DFT results

Calculations on the band of the Si-Ge stretch of GeH3 bonded to Si (mixed with the motion of the slab's own bonds; 2 modes per cell) at the reacting site after the step Ge2H6(g) → GeH3* + GeH3* (at the two atoms of one dimer (bare Si and bare Si)) on otherwise H-terminated Si(001)-2×1 (A_cell = 2.4 nm²) with r²SCAN+rVV10 (remark: not checked against measurements; this method's intensities are noisy on Si and Ge, and weak ones by twofold or more; the product may have lower forms; less sure, as it couples to atoms that were held) yield an out-of-plane IR intensity per cell of 0.1 km/mol. With DFT-PBEsol, we obtain for the band of the O-H stretch of hydrogen-bonded OH bonded to Si (the 2nd highest in wavenumber of 3 such; one mode per cell) at the reacting site before the step O-H* + O-SiMe2(NMe2)* → (O)2SiMe2* + HNMe2 (earlier: SiMe2(NMe2)2 binds at O-H and loses NMe2 as HNMe2) on amorphous SiO2 with a surface OH density of 4.1 nm⁻² (A_cell = 1.5 nm²) (remark: not checked against measurements; one small patch, and a learned potential made the glass; rough, from few k-points) a sum of the two in-plane components of the infrared intensity per cell of 2300 km/mol.